We ran SevenNet-0 (machine-learned potential) on ordered Cs0.75Rb1.25O (R3m, rhombohedral) (remark: doubtful: it relaxed to a cell whose proportions differ from the given one's by over 8%) and found that its volume is 38.7 Å^3/atom.
When Y2ScAlO6 (P-6m2, hexagonal) is calculated with PET-OMAD-S (machine-learned potential), the volume is 12.5 Å^3/atom.
When Ti4VN5 (R-3m) (+1.5% biaxial strain in the (11-20) plane) is calculated with DFT (r2SCAN), the cell length c is 36.97 angstrom, the D_calc is 5.436 g/cm³, the mean NN distance is 2.108 angstrom, the d_min(N–first shell) is 2.094 angstrom, the maximum first-shell N–neighbour separation r_max is 2.155 angstrom and the relative change in the (11-20) interplanar spacing is -0.868 %.
We ran DFT (LDA) on Sr2ZrRuO6 (P4/mcc) and found that its total magnetic moment per atom is 0.00 μB per atom.
We ran PET-OMat-S (machine-learned potential) on ZrTi3NbN5 (I4mm, tetragonal) (+1.5% biaxial strain in the (001) plane) and found that its energy relative to the unstrained structure is 7.977 meV atom⁻¹ and its mean biaxial stress (tension positive) is 7.909 GPa.
We ran DFT (r2SCAN) on NbCu (R-3m, rhombohedral) (remark: doubtful: it includes the strain energy of another functional's geometry) and found that its E_form is 0.32 eV atom⁻¹.
We ran GFN1-xTB (tight binding) on InB3N3P (Pmm2, orthorhombic) (remark: doubtful: it relaxed to a cell whose proportions differ from the given one's by over 8%) and found that its volume is 14.8 Å^3/atom.
We ran DFT (LDA) on Hg2AsI (R3m, rhombohedral) (remark: doubtful: it includes the strain energy of another functional's geometry) and found that its E_form is -0.14 eV atom⁻¹.
We ran DFT-PBEsol on Ta2Co (I4/mcm, tetragonal) and found that its c-axis resistivity–mean free path product is 12.57 10⁻¹⁶ Ω m².
When ordered SrClBr0.5I0.5 (R3m, rhombohedral) (+2.4% biaxial strain in the (0001) plane) is calculated with DFT-PBE, the CBM effective mass is 0.35 m_0.
We ran DFT-PBEsol on NiPd (P-6m2, hexagonal) (remark: without LO-TO splitting) and found that its highest phonon wavenumber at q = 0 (without LO–TO splitting) is 262 cm-1.
When Ga2AlAs3 (Cm) (Cm order with 50% unlike pairs) is calculated with PW91 (remark: doubtful: it includes the strain energy of another functional's geometry), the E_form is -0.41 eV atom⁻¹.
We ran PET-OMAD-S (machine-learned potential) on Sc2SeTe2 (P-6m2, hexagonal) and found that its volume is 29.5 Å^3/atom.
We ran DFT-PBEsol on ordered Sn0.5Ge0.5 (P-6m2, hexagonal) (+2% biaxial strain in the (11-20) plane) and found that its relative change in the (11-20) interplanar spacing is -1.098 %.
We ran SevenNet-0 (machine-learned potential) on Co5PdNi4 (P3m1, trigonal) and found that its volume is 11.4 Å^3/atom.
We ran PET-OMat-S (machine-learned potential) on CoNiAl2 (Pmn21, orthorhombic) and found that its volume is 12.8 Å^3/atom.
When Ga6TeS2Se3 (P321, trigonal) (-3.6% biaxial strain in the (0001) plane) is calculated with HSE06@PBE, the theoretical E_g is 2.13 eV.
When AuBi2 (P6/mmm, hexagonal) is calculated with DFT-PBE (remark: doubtful: the cell is unstable against strain in DFT), the elastic stiffness coefficient c11 is 62.95 GPa, the elastic stiffness coefficient c12 is 84.21 GPa, the elastic stiffness coefficient c13 is 26.66 GPa, the elastic stiffness coefficient c33 is 126.6 GPa and the elastic stiffness coefficient c44 is -10.41 GPa.
When In2NSb (Cm, monoclinic) (-2.4% uniaxial strain along [100]) is calculated with DFT-PBE (remark: doubtful: the average over energy may be far from the value at the Fermi level itself, and can even change the other way), the average DOS within approximately ±0.2 eV of the Fermi level is 0.169 states/eV per atom.
We ran EAM (force field) on Fe2Co3Ag3 (P4mm, tetragonal) (+2.4% uniaxial strain along [100], other dimensions held) and found that its energy relative to the unstrained structure is 4.681 meV atom⁻¹ and its uniaxial normal stress (compression negative) is 4.475 GPa.
We ran DFT (LDA) on ordered Ba0.5Sr0.5Hf0.5Ti0.5O3 (Pmm2, orthorhombic) (remark: without LO-TO splitting) and found that its highest phonon wavenumber at q = 0 (without LO–TO splitting) is 817 cm-1.
When V2Bi2Al2O9 (Pbam, orthorhombic) is calculated with PBE+U, the a-axis lattice constant is 8.060 angstrom, the length of lattice vector b is 8.448 angstrom and the cell length c is 5.970 angstrom.
When ordered Sn0.5Ge0.5O2 (Cmmm, orthorhombic) (-0.75% uniaxial strain along [010]) is calculated with DFT-PBE, the energy relative to the unstrained structure is 0.833 meV atom⁻¹ and the uniaxial normal stress (compression negative) is -2.791 GPa.
We ran DFT (r2SCAN) on ordered Cd0.5Zn0.5SnO2 (P4mm, tetragonal) and found that its theoretical E_g is 1.17 eV.
In experiments on V (Im-3m), the shear modulus is 47 GPa (bcc), the Young's modulus is 131 GPa (bcc, average), the C11 is 228 GPa (single crystal, 298 K, adiabatic) and the C12 is 119 GPa (bcc). When V (Im-3m) is calculated with DFT (LDA), the average DOS within approximately ±0.2 eV of the Fermi level is 1.655 states/eV per atom, the mean Fermi velocity ⟨v_F⟩ is 4.252 10⁵ m/s, the G_VRH is 25.64 GPa, the E_Hill is 73.91 GPa, the elastic stiffness coefficient c11 is 313.5 GPa and the elastic stiffness coefficient c12 is 158.5 GPa.
When Ge3HfO8 (Immm) (+0.75% uniaxial strain along [010]) is calculated with HSE06@PBE, the theoretical smallest valence-to-conduction band gap at the same k-point is 3.327 eV.
In the lab, Fe (Im-3m) shows a Young's modulus of 206 GPa (commercially pure). In the lab, Fe (α, Im-3m) shows a shear modulus of 81.4 GPa. We ran DFT (r2SCAN) on Fe (Fm-3m, cubic) (remark: doubtful) and found that its average DOS within approximately ±0.2 eV of the Fermi level is 1.596 states/eV per atom, its mean Fermi velocity ⟨v_F⟩ is 3.790 10⁵ m/s, its G_VRH is 184.2 GPa, its E_Hill is 462.5 GPa, its elastic stiffness coefficient c11 is 454.1 GPa and its elastic stiffness coefficient c12 is 245.5 GPa.
We ran DFT-PBEsol on Ta2O5 (Pmmn, orthorhombic) (+2.25% biaxial strain in the (001) plane, other dimensions held) (remark: without LO-TO splitting) and found that its highest phonon wavenumber at q = 0 (without LO–TO splitting) is 900 cm-1.
When Sb2AsPO8 (C2, monoclinic) is calculated with DFT-PBE, the E_form is -1.54 eV atom⁻¹.
When NiPdMn2Co4O8 (C2/m) is calculated with DFT-PBE (remark: doubtful), the largest local spin magnetic moment μ_spin is 3.600 μ_B.
When Ba2PbSnO6 (P4/mmm, tetragonal) (+3% biaxial strain in the (001) plane) is calculated with PET-OMAD-S (machine-learned potential), the energy relative to the unstrained structure is 20.89 meV atom⁻¹ and the mean biaxial stress (tension positive) is 6.987 GPa.
We ran DFT-PBE on dolomite-type SrB2SnO6 (+3% biaxial strain in the (0001) plane, other dimensions held) and found that its static dielectric constant is 10.9.